DFT results

Formula & System & Functional & Remark & Energy of mixing from NbPtSe2Te2 and NbPtS2Te2 as such sheets [meV/atom] \\
\hline
Nb2Pt2Se3STe4 & 2D slab & PET-MAD-S 1.6 (machine-learned potential) & doubtful: the cells may differ in a second way, such as a distortion that only some of them made, so their differences needn't come from the stated change & -2.671 \\